Simulation summary

La₇O₁₂Y in Pm, under an applied pressure of 6 GPa by PBE0-1/3 => onset of strong absorption (10 per μm) 6.556 eV, reflectance at 589 nm 11.39 %, refractive index at 589 nm 2.019, extinction coefficient at 589 nm 0.000, refractive index at 193 nm 2.494, extinction coefficient at 193 nm 0.110
Ruddlesden-Popper Ba₂O₄Sn, uniaxial ε_[110] = +2%, ε_⊥ = 0 by HSE06 => onset of strong absorption (10 per μm) 5.231 eV, reflectance at 589 nm 9.969 %, refractive index at 589 nm 1.923, extinction coefficient at 589 nm 0.000, refractive index at 193 nm 2.342, extinction coefficient at 193 nm 0.373